Computed values

| Crystal | Symmetry | Case | Theory | Remark | Result |
|---|---|---|---|---|---|
| a-InGaZnO₄ (cooling rate 3 K/ps) | - | In atom (neighbours O at 2.05, 2.10, 2.12, 2.15 and 2.25 Å; nearest metal Ga at 3.02 Å; 2.12 Å from the defect) at an O vacancy (charge +2; the missing O was bonded to 1 In, 1 Ga and 2 Zn; nearest metals Ga at 1.9 Å, In at 2.1 Å, Zn at 2.5 Å, Zn at 2.5 Å and In at 3.7 Å) | r2SCAN ΔSCF | not checked against measurements; a learned potential made the glass; without the cell's charged background, about 0.2 eV higher per unit of positive charge | ΔBE(In 3d) relative to the In mean in the defect-free film 0.26 eV |
| SnZnY | P6₃/mmc | r2SCAN structure | LAK | - | product of bulk resistivity and electron mean free path for current along a, with constant mean free path 42.4 ×10⁻¹⁶ Ω m²; resistivity–mean free path product for transport along c, constant-λ approximation 88.5 ×10⁻¹⁶ Ω m²; resistivity scaling figure of merit ρλ (constant-λ approximation, from orientation-averaged σ) 51.3 ×10⁻¹⁶ Ω m² |
| aqueous cleavage of the Ge-Ge bond of GeH2(GeH3)-GeH3 (a cluster model of germanium) by acid hydrolysis with H3O⁺ | - | 3 further explicit waters, etchant at 1 mol/L, direct path with no adduct | ωB97M-V/SMD//B3LYP-D4 | this method missed its lab check | Gibbs free energy of the reactant complex relative to the separated reactants at 25 °C 33.8 kJ/mol; Gibbs energy at 25 °C of the activated complex (forming Ge···O, breaking Ge···Ge, transfer of 2 H) minus that of the isolated reactants 192.7 kJ/mol; ΔG of the product complex vs. separated reactants (25 °C) 47.6 kJ/mol |
| α-AlF₃(011̄2) + 1 AlF₃ | - | ligand transfer F* + TiCl4 → Cl* + TiFCl3, which hands Cl to the added Al atom (originally bonded to 5 F), 1.92 nm² cell | ωB97M-V//r2SCAN+rVV10 | not checked against measurements | energy of adsorption before the reaction step (negative if bound) -1.60 eV; reaction energy from the separated reactants to the separated products 0.05 eV; energy of reaction from the isolated reactants to the adsorbed products, without desorption -1.67 eV; desorption energy of the gaseous reaction product 1.72 eV |
| monoclinic HfO2 | P21/c | La on Hf's site next to interstitial H, net spin 1 μB at charge -1 and 0 μB at charge -2, in a metastable form at charge -1 | DD-r2SCAN | one charge is never the lowest (negative U); such values missed their lab check | PL FWHM (0 K, electron capture, initial charge -1) 0.57 eV |
| vanadium trialuminide | I4/mmm | (110) facet, outer planes as cut: Al2/AlV/Al2/AlV at depths of 0.0/1.3/2.7/4.0 Å, axes: 3.8 × 3.8 × 8.3 Å | r2SCAN+rVV10//rev-vdW-DF2 | not checked against measurements | surface formation energy (at mid-range chemical potentials) 1.68 J m-2 |
| AlCu | C2/m | magnesium substitutional on aluminum (Mg_Al), the 4i Al site whose nearest neighbor is Cu at 2.50 Å, cell with β = 125° | LAK + defect scattering theory | not checked against measurements | direction-averaged residual resistivity per atomic percent in the dilute limit 1.54 μΩ cm per at.% |
| alpha-quartz silica | - | nitrogen–copper complex (N_O–Cuᵢ), charge +2, spin 1, about C1 symmetry, nucleus: Cu with 1 N at 1.85 Å and 2 O at 1.91 to 2.21 Å, part of the defect, 1.85 Å from the atom with the most spin | r2SCAN on HSE06 geometries | transition-metal guests' couplings missed their lab check; much of the isotropic part may be the PAW potential's error; the orbital term is left out, and may be large | A_iso(⁶³Cu) 300 MHz |
| B3 aluminum phosphide | - | fluorine substitutional on phosphorus (F_P), charge +2, F relaxed off the site, no free-carrier scattering | HSE06 (partly with r2SCAN force constants) + T-matrix and Boltzmann transport | the same calculation in r2SCAN missed its lab check on dopants that give free carriers; the defect's scattering is probably a little low | phonon thermal conductivity at 300 K and a defect density of 1 × 10¹⁷ cm⁻³ 105 W/mK; phononic thermal conductivity at 300 K with 1 × 10¹⁸ defects per cubic centimeter 102 W/mK; phonon thermal conductivity at 300 K and a defect density of 1 × 10¹⁹ cm⁻³ 84.3 W/mK; κL at 300 K with 1 × 10²⁰ defects/cm³ 40.8 W/mK; lattice part of the thermal conductivity at 300 K with 1 × 10²¹ defects per cm³ 14.2 W/mK |
| α-phase Al₂O₃(0001) surface after hydroxylation, with an areal density of bridging OH of 15.3 nm⁻² | - | reaction O-SiMe3* + TiCl4 → O-TiCl3* + SiMe3Cl (inhibitor's displacement; following O-H* + SiMe3(NMe2) → O-SiMe3* + HNMe2; the grafted Si is bonded to one O of the surface), 1.37 nm² cell | r2SCAN+rVV10 | not checked against measurements; other bonds change too | reaction energy from separated reactants to separated products 0.59 eV; energy of reaction from isolated reactants to adsorbed products, before any product desorbs -0.05 eV; energy cost of desorbing the gaseous product from the surface 0.65 eV |
| Ni₂SbTe₂ | P6₃/mmc | r2SCAN structure | LAK | without dispersion, so weakly bound layers or chains may lie too far apart | product of bulk resistivity and electron mean free path for current along a, with constant mean free path 16.8 ×10⁻¹⁶ Ω m²; resistivity–mean free path product for transport along c, constant-λ approximation 72.7 ×10⁻¹⁶ Ω m²; resistivity scaling figure of merit ρλ (constant-λ approximation, from orientation-averaged σ) 22.6 ×10⁻¹⁶ Ω m² |
| 4H-silicon carbide | - | silicon–carbon complex (Si_C–Cᵢ), 4H polytype, charge 0, on the C site with 4 Si at 1.89 Å, atom: C with 4 Si at 1.90 to 1.92 Å, 3.3 Å from the defect | r2SCAN ΔSCF | such values missed their lab check | C 1s binding energy shift with respect to the corresponding site in the pristine bulk 0.27 eV; C 1s binding energy minus its site-averaged value in the defect-free lattice 0.29 eV; initial-state term of ΔEB(C 1s) (defective minus perfect crystal, same site) 0.35 eV; final-state relaxation contribution to the C 1s BE shift from the perfect-lattice value at the same site -0.08 eV |
| gas-phase reaction Co(Me-amd)2 → Co(Me-amd) + Me-amd | - | Me-amd: N,N'-dimethylacetamidinate | PBE0-D3(BJ) | not checked against measurements; a ground state's spin is unsure | enthalpy change for the reaction at 298 K 393.1 kJ/mol; ΔrS(298 K, 1 bar) 180 J/(mol K) |
| amorphous ternary oxide containing indium and zinc in a mole ratio of 1 to 5 | - | O atom (bonded to 4 Zn; 3.59 Å from the defect) at an O vacancy holding two H (charge +2; as one H on metal and a hydroxyl; the missing O was bonded to 1 In and 3 Zn; nearest metals Zn at 1.9 Å, Zn at 2.2 Å, In at 2.3 Å, Zn at 2.8 Å and Zn at 3.1 Å) | LAK on r2SCAN geometries | such values missed their lab check; a learned potential made the glass | NQCC C_Q for ¹⁷O -2.24 MHz |
| bilayer α-In₂Se₃ (tetrahedral sides facing away from each other) sliding from AbBcA BaCcB to AbBcA CbAaC stacking | - | under a vertical pressure of 0.5 GPa, sites lettered from the bottom, anions in capitals | rev-vdW-DF2 | not checked against measurements; a layer's own planes slip at some shifts, so it may keep its form only by symmetry | a (fixed at the monolayer value) 4.057 Å; change in the electrostatic potential jump, upper minus lower vacuum -75.8 mV; switchable 2D polarisation (half the magnitude of the change in vertical dipole per unit area) 0.336 pC/m |
| the reaction Sc(CH3)Br2* → ScBr2* + CH3* on Al/Sc-terminated Al3Sc(111) | - | - | harmonic transition-state theory on RPBE//rev-vdW-DF2 | - | lg(k_fwd/s⁻¹) at 200 °C 6.4; lg(k_fwd/s⁻¹) at 300 °C 7.6; lg(k_fwd/s⁻¹) at 400 °C 8.4; log10 of the reverse rate constant in s⁻¹ at 300 °C, per site at unit coverages 8.8 |